DFT results

tetragonal Ba3SiO5 (tribarium silicate) (space group No. 140) | vdW-DF-cx (remark: doubtful: it includes the strain energy of another functional's geometry) | formation energy: -3.24 eV/atom